Computed values

We ran DFT-HSE06 on an O vacancy near the interface of orthorhombic HfO2(100) on amorphous Al2O3 (5.9 Å into the orthorhombic HfO2 from interface 1, at a site bonded to 3 Hf) (remark: one site in one model; a metastable level; this method missed its lab check; includes rebonding) and found that its vertical charge transition level (0 → -1, at the charge-0 geometry) above the valence band edge of orthorhombic HfO<sub>2</sub> is 6.17 eV, its structural relaxation energy after vertical charging, q = 0 to q = -1 is 0.87 eV, its vertical charge transition level (-1 → 0, at the charge--1 geometry) above the valence band edge of orthorhombic HfO<sub>2</sub> is 4.15 eV, its structural relaxation energy after vertical charging, q = -1 to q = 0 is 1.16 eV and its ΔQ between the relaxed geometries of charge states 0 and -1 is 6.8 amu^½ Å. When interstitial oxygen close to the interface of o-HfO<sub>2</sub>(100) with amorphous SiO<sub>2</sub> (5.6 Å into the orthorhombic HfO2 from interface 2, bonded to 3 Hf + 1 O at charge 0, bonded to 3 Hf at charge -2) is calculated with DFT-HSE06 (remark: one site in one model; a metastable level; this method missed its lab check), the vertical charge transition level (-1 → -2, at the charge--1 geometry) above the valence band edge of orthorhombic HfO<sub>2</sub> is 3.73 eV, the structural relaxation energy after vertical charging, q = -1 to q = -2 is 1.91 eV, the vertical charge transition level (-2 → -1, at the charge--2 geometry) above the valence band edge of orthorhombic HfO<sub>2</sub> is 0.43 eV, the structural relaxation energy after vertical charging, q = -2 to q = -1 is 1.40 eV and the ΔQ between the relaxed geometries of charge states -1 and -2 is 3.5 amu^½ Å.